DFT results

According to SCAN+rVV10, YbBr2 (001) (Pnnm) (slab thickness = 10.6 Å) (remark: 4f levels left out) has an ionisation energy of 6.77 eV.
At the DFT-HSE06 level, In_Al in Nb2WAlC2 (P6_3mc) (1 out of 8) shows an energy of substitution of 0.68 eV.
At the WC level, Sc2VC2 (110) (C2/c) (slab thickness = 9.1 Å) shows a vacuum work function of 1.71 eV.
According to DFT-r2SCAN, IrCu8 (100) (I4/mmm) (slab thickness = 7.6 Å) has an E_surf of 1.80 J/m^2.
According to DFT-PBEsol, TiNi2Cu (001) (Pmmn) (slab thickness = 13.1 Å) has a vacuum work function of 4.31 eV.
At the DFT-HSE06 level, Ar_i^× in ScSb (P6_3/mmc) (Sb-rich environment, 32 atoms per supercell) (remark: doubtful: it includes the strain energy of another functional's geometry) shows a defect formation energy of 6.86 eV.
According to LAK, Mg_In^× (site 1 of 2) in MgIn2HfO6 (R3) (calculated in a cell of 40 atoms) has a total spin magnetic moment of the cell of 1 μB and a largest on-site spin moment of 0.110 μB.
At the PBEsol+D3(BJ) level, Cd_In in InGaSe2 (Pmma) (1 out of 8) (remark: doubtful: it includes the strain energy of another functional's geometry) shows an energy of substitution of 0.70 eV.